the reaction SiH3SiH* → SiH3* + SiH* on Si-terminated IrSi(011) (axes b < a < c) was studied in harmonic transition-state theory on RPBE//rev-vdW-DF2, where its 200 °C forward rate constant, log10(k/s⁻¹) equals 6.3, its 300 °C forward rate constant, log10(k/s⁻¹) equals 7.4, its 400 °C forward rate constant, log10(k/s⁻¹) equals 8.2 and its log10(k_rev/s⁻¹) at 300 °C, per site at unit coverages equals 0.8.
Within transition-state theory on rev-vdW-DF2//r2SCAN+rVV10, the etch step (*Ge)2(*GeH)SiH + HCl(g) → (*Ge)2SiHCl + *GeH2 (HCl breaking the Si-Ge dimer bond) on Si0.5Ge0.5(100)-(2×1), with one H on each dimer atom (at a site where one Si atom starts bonded to H at 1.49, Ge at 2.38, Ge at 2.39, Ge at 2.44 Å, 1.22 nm² cell) (remark: r2SCAN+rVV10 missed its lab check on barriers; one random arrangement of the alloy) is found to have a log10 r (r in s⁻¹ per free site) from the gas phase at 1 Torr, 25 °C of -14.7, a log10 r (r in s⁻¹ per free site) from the gas phase at 1 Torr, 250 °C of -7.0, a log10 r (r in s⁻¹ per free site) from the gas phase at 1 Torr, 600 °C of -2.8 and a log10 of the surface reaction rate constant in s⁻¹ at 25 °C, from the adsorbed state of -8.3.
Within r2SCAN + transition-state theory with r2SCAN vibrations, CoSi (space group P213) (stoichiometric crystal) (remark: this method missed its lab check on diffusion in compounds; a lower path may exist) is found to have an activation energy for net-transport (non-tracer) diffusion of whole formula units at 300 °C of 3.38 eV, a lg(D/(cm²/s)) for net, non-tracer transport of entire formula units, T = 100 °C of -46.3, a lg(D/(cm²/s)) for net, non-tracer transport of entire formula units, T = 300 °C of -30.4, a lg(D/(cm²/s)) for net, non-tracer transport of entire formula units, T = 400 °C of -26.0, an Arrhenius prefactor of the formula-unit diffusivity for net mass transport, non-tracer of 0.2 cm²/s and an activation volume describing the pressure dependence of the net-transport, non-tracer diffusivity of entire formula units of 2.02 atomic volumes.
An O atom (neighbours Ga at 1.78 Å (which has 4 O), Zn at 1.92 Å (4 O), Zn at 1.94 Å (3 O); 2.42 Å from the defect) at an O vacancy holding two H (charge +1; as two H on metals; the missing O was bonded to 1 In and 3 Zn; nearest metals Zn at 1.8 Å, In at 2.0 Å, Zn at 2.1 Å, Zn at 3.0 Å and Zn at 3.1 Å) in low-density amorphous InGaZnO4 (4.75 g/cm³) was studied in DFT (r2SCAN) (remark: a learned potential made the glass; the structure isn't a minimum in HSE06; this form is never the stable one in HSE06), where its local s spin magnetization inside the PAW sphere equals 0.004 electrons and its α minus β p-electron population in the atom's PAW sphere equals 0.109 electrons.